Computed values

According to rev-vdW-DF2, Al2GaAs3 [R3] has a computed smallest direct gap of 1.025 eV.